First-principles data

Calculations on the (110) surface plane of B1 BaSe (t_film = 13.9 Å) with SCAN yield a theoretical band gap of 2.06 eV. In the lab, bulk BaSe (Fm-3m) shows a band gap of 3.7 eV. With MACE-MPA-0 (machine-learned potential), we obtain for Ta₂AsPO₁₀ in C2 a shear modulus (Hill average) of 39.25 GPa, a Young's modulus (Hill average) of 98.25 GPa, a highest zone-centre vibration of the computed cell of 1076 cm⁻¹, an energy of mixing from TaPO5 and TaAsO5 in the C2/c structure of 0.433 meV/atom, a Poisson's ratio (Hill average) of 0.252 and a longitudinal speed of sound in a polycrystal of 4.730 km/s.